Calculated properties

DFT (r2SCAN) run on tetragonal hafnium orthosilicate (space group I4₁/amd), defect pair of boron incorporated on the silicon sublattice and fluorine incorporated on the oxygen sublattice (BSi–FO) finished: metastable transition level above valence band (0/-1) = 6.08 eV, metastable transition level above valence band (-1/-2) = 5.21 eV